Calculations on Ag$_3$BaMg$_2$ (P4/mmm) with HSE06 hybrid DFT yield a frequency of the lowest Γ-point optical mode (negative values denote imaginary frequencies) of 49.90 cm-1.

With DFT (PBEsol), we obtain for NiSi$_2$Ti (Cmcm) a frequency of the lowest Γ-point optical mode (negative values denote imaginary frequencies) of 117.0 cm-1.

With HSE06 hybrid DFT, we obtain for Al$_5$Ir$_2$Ta (I4/mmm) a frequency of the lowest Γ-point optical mode (negative values denote imaginary frequencies) of 98.29 cm-1.

Calculations on MoNiPt$_3$ (C2/c) with EAM (force field) yield a frequency of the lowest Γ-point optical mode (negative values denote imaginary frequencies) of -43.58 cm-1.

Calculations on Al$_2$FeIr$_2$MnSc$_2$ (P$\bar{4}$m2) with PET-OMat-S (machine-learned potential) yield a frequency of the lowest Γ-point optical mode (negative values denote imaginary frequencies) of 70.29 cm-1.

With PET-MAD-S 1.6 (machine-learned potential), we obtain for ScCuGa2 (Cmcm) a frequency of the lowest Γ-point optical mode (negative values denote imaginary frequencies) of 94.89 cm-1.

Calculations on C$_4$F$_{12}$O$_5$Sb$_2$ (C2/c) (under 3 GPa pressure) with rVV10 yield a frequency of the lowest Γ-point optical mode (negative values denote imaginary frequencies) of 36.52 cm-1.

With MACE-MPA-0 (machine-learned potential), we obtain for Hf$_2$SSe (P$\bar{3}$m1) a frequency of the lowest Γ-point optical mode (negative values denote imaginary frequencies) of 36.01 cm-1.

Calculations on Ti2SiMoC4 (P3m1) with MACE-MPA-0 (machine-learned potential) yield a frequency of the lowest Γ-point optical mode (negative values denote imaginary frequencies) of 46.19 cm-1.

Calculations on AgSeO2F (P21/m) with SevenNet-0 (machine-learned potential) yield a frequency of the lowest Γ-point optical mode (negative values denote imaginary frequencies) of -31.50 cm-1.

Calculations on CdCo$_6$Hg$_2$Si$_3$ (Cmmm) with r2SCAN meta-GGA yield a frequency of the lowest Γ-point optical mode (negative values denote imaginary frequencies) of 78.12 cm-1.

With PET-MAD-S 1.6 (machine-learned potential), we obtain for BaMg2Si2O7 (C2/c) a frequency of the lowest Γ-point optical mode (negative values denote imaginary frequencies) of 58.74 cm-1.

With Stillinger-Weber (force field), we obtain for Hg$_2$SSe (P3m1) a frequency of the lowest Γ-point optical mode (negative values denote imaginary frequencies) of 49.95 cm-1.

With DFT (PBEsol), we obtain for AsGa$_6$P$_2$Sb$_3$ (P3m1) a frequency of the lowest Γ-point optical mode (negative values denote imaginary frequencies) of 30.52 cm-1.

Calculations on Hf$_6$RhSn$_2$ (P$\bar{6}$2m) with SevenNet-0 (machine-learned potential) yield a frequency of the lowest Γ-point optical mode (negative values denote imaginary frequencies) of 32.58 cm-1.

With r2SCAN meta-GGA, we obtain for B$_4$LaNb (P6/mmm) a frequency of the lowest Γ-point optical mode (negative values denote imaginary frequencies) of 145.7 cm-1.

With DFT (PBEsol), we obtain for Ca$_2$CdGe$_3$Pt$_4$ (P$\bar{4}$m2) a frequency of the lowest Γ-point optical mode (negative values denote imaginary frequencies) of 38.28 cm-1.

Calculations on AsGa$_4$P$_2$Sb (P3m1) with SevenNet-l3i5 (machine-learned potential) yield a frequency of the lowest Γ-point optical mode (negative values denote imaginary frequencies) of 44.14 cm-1.

With DFT-LDA, we obtain for AlRhSr$_2$ (R3m) a frequency of the lowest Γ-point optical mode (negative values denote imaginary frequencies) of 76.01 cm-1.

With MACE-MPA-0 (machine-learned potential), we obtain for C$_3$Nb$_4$Zr (P6$_3$/mmc) a frequency of the lowest Γ-point optical mode (negative values denote imaginary frequencies) of 19.36 cm-1.

Calculations on IrKSe$_2$ (P$\bar{3}$m1) with Hartree-Fock+SOC yield a frequency of the lowest Γ-point optical mode (negative values denote imaginary frequencies) of 91.90 cm-1.

With HSE06+D3(BJ), we obtain for C$_3$H$_5$NTe$_2$ (P$\bar{1}$) (using the C$_3$H$_5$NSe$_2$ cell parameters) a frequency of the lowest Γ-point optical mode (negative values denote imaginary frequencies) of 46.00 cm-1.

When SiO2 (amorphous, fused quartz) is measured, the refractive index is 1.46 (visible). When SiO2 (phase not stated) is measured, the size of the birefringence is 0.009. When SiO2 (α-quartz, P3121) is measured, the electronic permittivity is 2.4. With r2SCAN+D3(BJ)-ATM, we obtain for SiO2 (I41/amd) (started as I41/amd) a frequency of the lowest Γ-point optical mode (negative values denote imaginary frequencies) of -37.40 cm-1, an average high-frequency dielectric constant of 1.820, a mean long-wavelength refractive index of 1.349 and a refractive index difference n$_e$ − n$_o$ of -0.003.

With SevenNet-l3i5 (machine-learned potential), we obtain for CaCdCu$_4$O$_6$ (P2$_1$/m) a frequency of the lowest Γ-point optical mode (negative values denote imaginary frequencies) of 61.90 cm-1.